Computed values

With DFT-r2SCAN, we obtain for an O atom (bonded to 1 In, 2 Ga and 1 Zn; 3.46 Å from the defect) at an O vacancy (charge 0; the missing O was bonded to 1 In and 2 Ga; nearest metals In at 1.7 Å, Ga at 1.8 Å, Ga at 2.6 Å, Ga at 3.1 Å and In at 3.8 Å) in amorphous multicomponent oxide with In, Ga and Zn cations in a mole ratio of 3:2:1 (remark: such values missed their lab check; a learned potential made the glass) a quadrupole coupling C_Q of ¹⁷O of -2.14 MHz and a field-gradient asymmetry η of 0.79.
With PBEsol on HSE06 geometries, we obtain for $\mathrm{P_{Si}}$ in tetragonal zirconium silicate (ZrSiO$_{4}$) (I4$_{1}$/amd) (charge 0, spin 1/2, about Cs symmetry, nucleus: P with 4 O at 1.52 to 1.55 Å, part of the defect, 3.69 Å from the atom with the most spin) (remark: this charge is never the stable one; not a gapped ground state in this method) a net spin on the atom (in its Voronoi cell) of 0.012 electrons.
With DFT-HSE06, we obtain for interstitial H near the interface of Al2O3 on Si(001) (0.8 Å into the amorphous Al2O3 from interface 2, the lower (001) face of Si against Al2O3, bonded to 1 O at charge +1, bonded to 1 Si at charge -1) (remark: one site in one model; shallow levels aren't counted; its depth differs with its charge) a stable charge with the Fermi level at the VBM of Si of 1 e and a stable charge with the Fermi level at the CBM of Si of -1 e.
With PBE0-D3(BJ)/SMD//B3LYP-D4, we obtain for the cleavage of the Si–N bond in the silicon nitride model cluster Si(NH$_{2}$)(OH)$_{2}$-NHSiH$_{3}$ by aqueous OH⁻ in the presence of N(CH$_{3}$)$_{4}$⁺ (1 M pre-complexed etchant, +3 explicit H2O, associative route) (remark: this method missed its lab check; the change with temperature is unreliable; probably overstates the barrier, as another protonated group would leave first; ωB97M-V's Si-N barriers are far below those from measured etch rates) a log10 of the Eyring rate per bond in s⁻¹ (80 °C, 1 mol/L of preassociated etchant) of 3.8.
Calculations on an O atom (bonded to C, and to Si of the surface) of intact adsorbed hexafluoroacetylacetone (enol) on non-crystalline Si$_{2}$N$_{2}$O with 1.7 NH$_{2}$, 3.4 OH and 3.4 NH terminations per nm² (at a coverage of 0.85/nm²) with r2SCAN ΔSCF on r2SCAN+rVV10 geometries (remark: its lab check passed, but had no case like this; one small patch, and a learned potential made the glass; the surface is metastable, as it has a lower form; at best metastable, as a reacted form is lower) yield a core-level O 1s binding energy (from the vacuum level of the adsorbate-free surface, calibrated to one measured line) of 537.29 eV, a core-level O 1s binding-energy shift (relative to the substrate's own line) of 0.93 eV, an initial-state part of the O 1s shift (relative to the substrate's own line) of 0.81 eV and a final-state (screening) part of the O 1s shift (relative to the substrate's own line) of 0.12 eV.
With r2SCAN+rVV10, we obtain for tetragonal (P42/nmc) Hf0.5Zr0.5O2 with La on 3.12% of the cation sites and H on 1.56% of the anion sites (stress-free, one quasi-random Zr16Hf15LaO63H cell) an effective coordination number of La of 7.6, a mean bond length of La of 2.372 Å, an effective coordination number of Hf of 6.5, a mean bond length of Hf of 2.135 Å, an effective coordination number of Zr of 6.6 and a mean bond length of Zr of 2.149 Å.
Calculations on a shorted capacitor of wurtzite Al0.67Sc0.33N (0001) between Ti-ended TiN(111) electrodes (8 cation planes thick, ordered alloy with zigzag chains of the rarer cation, rock-salt TiN strained to fit the film, abrupt single-domain model, with Mo in place of the metal of the electrode's first plane at its top interface, polarized toward the top interface) with TASK on r2SCAN+rVV10 geometries (remark: not checked against measurements; the electrode is strained by up to 5.6%) yield a shift of the top interface's electron barrier from the unmodified interface's of -0.04 eV.
Calculations on orthorhombic hafnium oxide (HfO$_{2}$) (Pca2$_{1}$) (polar orthorhombic, shortest axis b and longest a, shear system (110)[001], other five stress components relaxed) with DFT-r2SCAN yield a volume change (at 9.2% shear strain) of 1.2 %.
Calculations on gaseous RuCl2(CO) (name: carbonyldichlororuthenium) with G0W0@ωB97X-D3(BJ)//ωB97X-D3(BJ) (remark: not checked against measurements) yield a binding energy of occupied level 1 (counted from the highest, with levels of like energy grouped) of 9.5 eV, a binding energy of occupied level 2 (counted from the highest, with levels of like energy grouped) of 10.0 eV, a binding energy of occupied level 3 (counted from the highest, with levels of like energy grouped) of 10.2 eV, a binding energy of occupied level 4 (counted from the highest, with levels of like energy grouped) of 11.1 eV, a binding energy of occupied level 5 (counted from the highest, with levels of like energy grouped) of 11.2 eV and a binding energy of occupied level 6 (counted from the highest, with levels of like energy grouped) of 11.3 eV.
With rev-vdW-DF2, we obtain for indiffusion of atomic fluorine at the cobalt/silicon-terminated CoSi$_{2}$(110) surface (F overlayer of areal density 9.9 nm⁻² (8 atoms per cell), most weakly held atom penetrating from its optimal site on the surface to its optimal site no more than 2.15 Å beneath it, remainder left adsorbed) (remark: not checked against measurements; the shallow and deep sites lie at nearly one depth; the layer reconstructs the surface, and other reconstructions may be lower; metastable, as a structure with a displaced host atom lies lower; the saddle leads to a state with another adatom moved) an overall barrier (without zero-point energy) of 3.24 eV, a zero-point correction to the barrier of 0 eV and a rate prefactor (300 °C) of 1.1e+12 s⁻¹.
With RPBE, we obtain for 3-atom iron cluster on the (0001) surface of cobalt (most favorable adsorption geometry found, cluster unreacted with the surface) (remark: the same calculation in r2SCAN+rVV10 missed its lab check) a binding energy per atom against isolated adatoms (positive if bound) of 0.19 eV, an energy to detach one atom as an isolated adatom of 0.42 eV, an energy per atom relative to the bulk metal of 0.65 eV and a binding energy per atom against free atoms (positive if bound) of 3.62 eV.
Calculations on Hf on W's site in amorphous WSi2 (mean over sites) with DFT-r2SCAN (remark: a learned potential made the glass) yield a Bader charge of Hf of 1.39 e, a Bader volume of Hf of 12.7 Å³, a magnetic moment of Hf of 0 μB and a distance from Hf to its nearest atom of 2.58 Å.
With DFT-HSE06, we obtain for $\mathrm{Cu_{Y}}$ in bixbyite yttrium oxide (6-fold O-coordinated Y site, mean distance 2.28 Å, total magnetic moment 2 μB for q = +2 and 1 μB for q = +1) (remark: the same atoms are lower as another defect; such energies were too low in their lab check) a vertical emission energy if radiative (electron capture at charge +2) of 4.10 eV.
Calculations on Be on Ga's site next to interstitial H in CuAu-I ordered InGaAs2 (P-4m2) (In and Ga in alternate (001) planes (the real alloy is mostly random), charge 0, Cs symmetry, local vibrational mode: the 5th highest of 6, a bend or wag of H across its bonds to As and Be) with DFT-r2SCAN (remark: the cell may be too small) yield a share of the mode's kinetic energy (on the defect's H) of 0.91, a share of the mode's kinetic energy (on the defect's Be) of 0.04, a share of the mode's kinetic energy (on an As 1.53 Å from the defect's H) of 0.03 and an angle of the motion from the c axis (for the defect's H) of 90 degrees.
With PBEsol on HSE06 geometries, we obtain for Ba on Zr's site in monoclinic ZrO2 (P21/c) (charge -1, spin 1/2, about C1 symmetry, nucleus: Zr with 7 O at 2.02 to 2.35 Å, 2.14 Å from the atom with the most spin) (remark: this charge is never the stable one) a quadrupole coupling eQVzz/h of ⁹¹Zr of -26.0 MHz and a net spin on the atom (in its Voronoi cell) of 0.005 electrons.
Calculations on a nearest-neighbor $\mathrm{Sn_{Si}}$–$\mathrm{Ga_{Si}}$ pair in diamond cubic silicon (Fd$\bar{3}$m) (ground-state structure at each charge state q) with DFT-HSE06 yield a change in formation energy at a hydrostatic volume change of -1.5% (charge 0) of 138 meV, a change in formation energy at a hydrostatic volume change of +1.5% (charge 0) of -136 meV, a change in formation energy at -2% biaxial strain in the (001) plane in the most favourable orientation (charge 0) of 179 meV, a change in formation energy at +2% biaxial strain in the (001) plane in the most favourable orientation (charge 0) of -268 meV, a change in formation energy at -1% strain under uniaxial stress along [110] in the most favourable orientation (charge 0) of 14 meV and a change in formation energy at +1% strain under uniaxial stress along [110] in the most favourable orientation (charge 0) of -80 meV.
With HSE06 on r2SCAN geometries, we obtain for the recoil ejection of O from the surface of low-cristobalite SiO$_{2}$(101) bearing 4.9 OCH$_{3}$/nm² (momentum imparted along the outward normal to O lying 3.31 Å below the uppermost atom and held to the surface by 2 O-Si bonds, 1.63 nm² surface cell at 0 K) (remark: not checked against measurements) a frozen-atom removal energy (to take neutral O far away with every atom frozen) of 9.29 eV.
With harmonic transition-state theory on optB88-vdW//rev-vdW-DF2, we obtain for the dissociation of adsorbed COOH into adsorbed CO$_{2}$ and H on Rh(100) (remark: the same calculation in rev-vdW-DF2 missed its lab check on barriers) a log10 of the forward rate constant in s⁻¹ (200 °C) of 4.7, a log10 of the forward rate constant in s⁻¹ (300 °C) of 6.3, a log10 of the forward rate constant in s⁻¹ (400 °C) of 7.5 and a log10 of the backward rate constant in s⁻¹ (300 °C, per site at unit coverages) of 5.7.
With HISS + one-dimensional multiphonon theory with HSE06 coupling, we obtain for $\mathrm{Ga_{Si}}$ in 3C-silicon carbide (F$\bar{4}$3m) (net magnetization 1 μB (q = 0), 0 μB (q = -1)) (remark: other routes probably dominate; such values missed their lab check badly, and real capture can be far faster) a direct multiphonon capture cross-section at 300 K (electron capture at charge 0) of 3.7e-24 cm².
With r2SCAN+rVV10 on rescaled PBEsol geometries, we obtain for a kink in the close-packed type-B ledge, whose riser is a triangular microfacet, on the (111) surface of cubic aluminum (Al) (Fm$\bar{3}$m) (non-reconstructed (13 15 7) vicinal model, 9.9 Å between kinks, 8.2 Å terraces) (remark: this method missed its lab check; not converged with the slab's thickness or the k-mesh) a kink formation energy of 89 meV, a mean distance between thermal kinks (estimated at 25 °C for independent kinks) of 4.9 nm, a mean distance between thermal kinks (estimated at 200 °C for independent kinks) of 1.6 nm and a mean distance between thermal kinks (estimated at 400 °C for independent kinks) of 0.95 nm.
Calculations on a C atom (in C14H18Ru; bonded to H and 2 C, and to Ru of the surface; C-C 1.44 Å, C-surface Ru 2.26 Å; one of 2 alike) of reacted Ru(EtCp)2 (rearranged) on adsorbate-free Ru (0001) facet (at a coverage of 0.99/nm²) with PBEsol ΔSCF on r2SCAN+rVV10 geometries (remark: not checked against measurements; other products may be lower) yield a core-level C 1s binding-energy shift (relative to C bonded to H, 2 C and Ru in gaseous Ru(EtCp)2, a mean over 8 such atoms, after adding the adsorbate-free surface's work function) of -0.55 eV.
Calculations on polar orthorhombic (Pca21) HfO2 with Nd on 6.25% of the cation sites and compensating vacancies on 1.56% of the O sites ((111) film at 0% biaxial strain, one quasi-random Hf30Nd2O63 cell, lowest unconstrained path found for polarization reversal in 32 formula units) with DFT-PBEsol (remark: not checked against measurements) yield a switching barrier of 47.9 meV per formula unit.
With DFT-HSE06, we obtain for oxygen vacancy (V_O) in the vicinity of the SiO$_{2}$/Si(110) interface (interface 2, depth 3.4 Å into a-SiO$_{2}$, 2 silicon neighbors) (remark: one site in one model; the carrier is trapped on other atoms nearby; its rebonding leaves an atom further out short of a bond) a shortest distance across the vacancy, Si-Si (charge state +1) of 5.23 Å and a largest Hirshfeld spin of one atom, on Si (charge state +1) of 0.52 μB.
With rev-vdW-DF2 with spin-orbit coupling, we obtain for an antiparallel bilayer of MgCl2 on GaS in AbbA CbA stacking (sites lettered from the bottom, anions in capitals, strained to a common lattice) (remark: not checked against measurements) a valence band maximum relative to the vacuum above (at 0.25 of the way from Γ to K) of -6.279 eV, a share of the valence band maximum on layer 1 from the bottom of 97 %, a share of the valence band maximum on layer 2 from the bottom of 3 %, a conduction band minimum relative to the vacuum above (at Γ) of -3.896 eV, a share of the conduction band minimum on layer 1 from the bottom of 98 % and a share of the conduction band minimum on layer 2 from the bottom of 2 %.
Calculations on the reaction Zr(cyclo[CCHCHCHCH])Cl3* → ZrCl3* + cyclo[CCHCHCHCH]* on Al-terminated D023-ZrAl3(110) with r2SCAN+rVV10//rev-vdW-DF2 (remark: this method puts whole depositions too far uphill) yield a reaction energy (each species adsorbed separately) of 1.18 eV.
With RPBE//rev-vdW-DF2, we obtain for the reaction AlH3I* + Cu* → AlH2I* + CuH* on Al/Cu-terminated θ-CuAl2(101) an activation barrier from the separately adsorbed reactants of 0.37 eV.
With rev-vdW-DF2//r2SCAN+rVV10, we obtain for the etch step *Al + *OH + HF(g) + NH3(g) → *Al-F + H2O(g) + NH3(g) (HF turning OH into H2O, with NH3 as the proton's relay) on (OH + H)/AlN(10$\bar{1}$0) (1 OH per top Al site, 1 H per top N site) (in-plane cell area of 0.93 nm²) (remark: not checked against measurements; a higher saddle may lie on the way; the saddle covers only a later part of the step; the saddle covers only part of the step; the surface is metastable, as it has a lower form) a reverse barrier (from the adsorbed products) of 0.46 eV.
Calculations on an O atom (of a hydroxyl; neighbours Zn at 1.98 Å (which has 4 O), Zn at 2.07 Å (4 O), Zn at 2.08 Å (4 O); H at 1.003 Å; 1.0 Å from the defect) at interstitial H (charge -1; as a hydroxyl; nearest metals Zn at 2.2 Å, Zn at 2.4 Å, Zn at 2.5 Å, Zn at 2.5 Å and Zn at 2.6 Å) in amorphous oxide of In and Zn in the atomic ratio 1:2 with LAK on r2SCAN geometries (remark: such values missed their lab check; a learned potential made the glass; it may ionize in a larger cell; metals trap two of the electrons, and in HSE06 such forms are almost never as stable as charge +1; includes a lasting rearrangement of the glass) yield a quadrupole coupling C_Q of ¹⁷O of -3.97 MHz and a field-gradient asymmetry η of 0.14.
With DFT-PBEsol, we obtain for Mn/β-Mo$_{2}$N(001) (single adatom, clean surface) (non-reacted adsorption configuration) (remark: the same calculation in r2SCAN+rVV10 missed its lab check) a binding energy against the free atom (positive if bound) of 3.36 eV.
Calculations on the gas-phase dissociation Hf(OMe)4(OMe2) → Hf(OMe)3(OMe2) + OCH3 with ωB97M-V//ωB97X-D3(BJ) (remark: not checked against measurements) yield a bond dissociation energy at 0 K of 5.15 eV.
Calculations on gaseous SiCl2(NCO) (name: dichloro(isocyanato)silicon) with G0W0@ωB97X-D3(BJ)//ωB97X-D3(BJ) (remark: not checked against measurements) yield a binding energy of occupied level 7 (counted from the highest, with levels of like energy grouped) of 13.0 eV, a binding energy of occupied level 8 (counted from the highest, with levels of like energy grouped) of 13.4 eV, a binding energy of occupied level 9 (counted from the highest, with levels of like energy grouped) of 13.8 eV, a binding energy of occupied level 10 (counted from the highest, with levels of like energy grouped) of 14.7 eV, a binding energy of occupied level 11 (counted from the highest, with levels of like energy grouped) of 15.9 eV and a binding energy of occupied level 12 (counted from the highest, with levels of like energy grouped) of 16.3 eV.
With DFT-HSE06, we obtain for a nearest-neighbor $\mathrm{H_{i}}$–$\mathrm{V_{Zn}}$ pair in wurtzite zinc oxide (P6$_{3}$mc) (net magnetization 1 μB (q = 0), 0 μB (q = -1)) a transition level above valence band (0/-1) of 0.66 eV and a transition level below conduction band (0/-1) of 1.88 eV.